a-Si:H with 10 at.% H (H12Si108 model), one CH4 molecule, at the bottleneck of one cell, ring of 11 Si atoms, centered 2.05 Å from the nearest atom of the unperturbed glass, shortest H–Si distance 1.78 Å | r²SCAN on r²SCAN+rVV10 geometries (remark: not checked against measurements; a learned potential made the glass; bonds of the glass change; a lower path may be missing) | permeation activation energy EP (maximum along the most favorable pathway through the glass, measured from the free gas) 5.33 eV | energy barrier for diffusion along the easiest path through the glass (highest point minus lowest-energy site) 5.20 eV
3C-SiC in F-43m, Au on C's site, charge +3, no free-carrier scattering, 1e20 defects/cm³ | r²SCAN + T-matrix and Boltzmann transport (remark: this method missed its lab check on dopants that give free carriers; the defect's scattering is probably a little low) | 200 K lattice thermal conductivity 186 W/(m K) | 400 K lattice thermal conductivity 137 W/(m K) | 600 K lattice thermal conductivity 106 W/(m K)
MoCl5 adsorbed on Mo(110) precovered with 10.7 Si per nm², 1.12 nm² cell | rev-vdW-DF2 (remark: this method missed its lab check on clean surfaces; an adsorbed state may be short-lived; it may split as it lands) | E_ads (negative if bound) -2.59 eV | change in adsorption energy relative to the clean surface (positive = weaker binding) 3.74 eV
an adatom of S on free-standing monolayer GeS (puckered) | dielectric-dependent range-separated hybrid r²SCAN (remark: the defect holds the carrier little better than the perfect sheet does; the same atoms are lower as another defect; a charge is only barely stable; such values missed their lab check) | (−/2−) thermodynamic transition level above the valence band edge 3.17 eV | (−/2−) thermodynamic transition level below the conduction band edge 0.29 eV | absolute (-1/-2) transition level (vacuum level = 0) -2.97 eV
the gas-phase oxidative addition MoCp(CO)(NO) + CH3CH2I → Mo(C2H5)CpI(CO)(NO) | r²SCAN-D4//ωB97X-D3(BJ) (ωB97X-V for some structures) (remark: the same calculation in ωB97M-V missed its lab check on activation energies; backside and radical paths weren't searched) | enthalpic barrier at 298 K from infinitely separated reactants along the singlet reaction path -16.6 kJ mol⁻¹
elementary step CH2N(CH2)CHC(CH2)O* + * → CH2NCHC(CH2)O* + CH2* on Cu(111) | rev-vdW-DF2 | nitrogen-carbon distance in the activated complex (bond being broken) 2.21 Å | rigid-slab imaginary frequency at the first-order saddle point, given as a positive number 211 cm-1 | net Bader charge on the adsorbate in the activated complex -1.18 e | ZPE correction to the forward barrier -0.19 eV
Ga-Zn-O in the amorphous phase (Ga:Zn at. ratio 1:5), Zn atom (bonded to 4 O; 3.81 Å from the defect) at an O vacancy holding one H (charge +1; as H on metal; the missing O was bonded to 4 Zn; nearest metals Zn at 1.8 Å, Zn at 1.9 Å, Zn at 1.9 Å, Zn at 2.7 Å and Ga at 3.8 Å) | r²SCAN (remark: not checked against measurements; a learned potential made the glass; without the cell's charged background, about 0.2 eV higher per unit of positive charge; with the core hole its sign may differ) | ΔEB(Zn 1s, initial state) with respect to the pristine-film Zn average 0.31 eV | Zn 1s binding energy shift in the initial-state approximation, relative to the same atom without the defect 0.03 eV
clean (0001) surface of ruthenium, reaction MoO2Cl2 → MoO2Cl* + Cl* at a full inhibitor layer of acetylacetone (enol) (bound by Hacac → C5H7O2* + ½ H2; 2.5 per nm²), in-plane cell area 1.57 nm², pressure of the gas 10 Pa | transition-state theory on r²SCAN+rVV10 (remark: not checked against measurements; from a constrained structure, not a true saddle; the top may be a constrained point on the way into the layer; with estimated vibrations) | log10 of the pre-exponential factor for the reaction from the adsorbed state in s⁻¹ at 400 °C 13.2 | base-10 logarithm of the unimolecular rate constant from the adsorbed state in s⁻¹ at 400 °C 8.0